Simulation summary

DFT-PBEsol run on MgHfPd2 (Fm-3m) finished: elastic constant C44 = 60.67 GPa, polycrystalline Poisson's ratio ν (Hill average) = 0.360, vL (polycrystal) = 4.420 km/s, transverse elastic wave velocity in the polycrystal = 2.067 km/s, Debye temperature from elastic wave velocities = 271.4 K
v2-sregTM run on GeHgSeTe (P-6m2) finished: density of electronic states g(E) within roughly 0.2 eV on either side of the Fermi level = 0.079 states/eV per atom
r2SCAN+D3(BJ)-ATM run on NaScAg2Cl6 (R3), (0001)-plane biaxial strain: +0.75% finished: orientationally averaged electronic relative permittivity εr,∞ = 3.412, zero-frequency electronic refractive index (directional average) = 1.847, signed birefringence (nε − nω) = -0.047
DFT-PBEsol run on CaNiSiGe2 (I4mm) finished: incompressibility = 94 GPa
DFT-r2SCAN run on Y2SbO2 (I4/mmm) finished: heat of formation = -2.99 eV/atom
r2SCAN+D3(BJ) run on CuBrCl (P2/m) (remark: doubtful) finished: cell volume per atom = 23.4 Å3/atom
SevenNet-0 (machine-learned potential) run on Cu3SeF2 (Immm), using the Ag3SeF2 cell parameters (remark: doubtful: it relaxed to a cell whose proportions differ from the given one's by over 8%) finished: frequency of the lowest Γ-point optical mode (negative values denote imaginary frequencies) = -51.96 cm-1
DFT-HSE06 run on ZrHf2Ru3 (P4/mmm) (remark: doubtful: it includes the strain energy of another functional's geometry) finished: heat of formation = -0.97 eV/atom
DFT-PBEsol run on RbSnInCl6 (P312) finished: isotropic shear modulus μ (Hill approximation) = 3.67 GPa, modulus of elasticity (Hill average) = 10.08 GPa, elastic constant C11 = 24.94 GPa, elastic constant C12 = 19.58 GPa, elastic constant C13 = 9.60 GPa, elastic constant C33 = 11.27 GPa
vdW-DF3-opt2 run on Sc4Ga3Si5 (Cm) finished: cell volume per atom = 17.1 Å3/atom
DFT-HSE06 run on LaAg5 (P6/mmm) finished: density of electronic states g(E) within roughly 0.2 eV on either side of the Fermi level = 0.523 states/eV per atom, isotropic shear modulus μ (Hill approximation) = 24.26 GPa, modulus of elasticity (Hill average) = 65.56 GPa, elastic constant C11 = 103.2 GPa, elastic constant C12 = 54.43 GPa, elastic constant C13 = 56.58 GPa
DD-r2SCANH run on RbCl3 (R-3m), using the KCl3 cell parameters finished: calculated band gap = 6.15 eV